DFT results

Compound & Symmetry & Functional & Remark & net spin moment [μB/atom] \\
\hline
V2Fe2C3 & C2/m & r2SCAN meta-GGA & - & 0.00 \\
Hf4Zr3N & C2 & r2SCAN meta-GGA & - & 0.00 \\
ScVAsSe2 & P4/nmm & r2SCAN+rVV10 & - & 0.00 \\
Au4Bi2S & I4/mmm & r2SCAN+rVV10 & - & 0.00 \\
PtSc2ZrO6 & C2/m & r2SCAN meta-GGA & - & 0.00 \\
LaYTiO5 & P2_1/c & r2SCAN meta-GGA & - & 0.00 \\
monoclinic WO2 & P2_1/c & r2SCAN+U & - & 0.00 \\
Zn2PdIrS5 & Cmcm & r2SCAN+rVV10 & - & 0.00 \\
Ga2O3 & Pbcn & r2SCAN meta-GGA & - & 0.00 \\
LaMnF6 & C2/c & HSE06 hybrid DFT & the magnetic order is undecided & 0.50 \\
LiCuMnSe2 & P3m1 & r2SCAN meta-GGA & - & 0.00 \\
Fe4AlGeO8 & Cm & r2SCAN meta-GGA & - & 0.00 \\
MnHf2TaN5 & C2 & r2SCAN meta-GGA & - & 0.00 \\
Ru3P4 & P-6m2 & r2SCAN+rVV10 & - & 0.00 \\
ZrTi2Nb & P6/mmm & r2SCAN meta-GGA & - & 0.00 \\
BiSbF & R-3m & r2SCAN+rVV10 & - & 0.00 \\
Zr3O7 & Pmmn & r2SCAN+rVV10 & - & 0.00 \\
LiGaAl3As3Se2 & Imm2 & r2SCAN meta-GGA & - & 0.00 \\
Fe4GeO8 & R3m & r2SCAN+U & - & 0.00 \\
Al2Ge3N4 & Pca2_1 & r2SCAN meta-GGA & - & 0.00 \\
Ti3Mn5Al & Ama2 & r2SCAN meta-GGA & the magnetic order is undecided & 0.43 \\
Mn3RuGaSb5 & P3m1 & r2SCAN+rVV10 & - & 0.75 \\
BaTa5Ni3 & C2/m & r2SCAN meta-GGA & - & 0.01 \\
K2MnV2O7 & P-42_1m & r2SCAN+U & - & 0.00 \\